Zr$_{6}$RuO (Pmc2$_{1}$) by r2SCAN meta-GGA -> volume 20 Å³/atom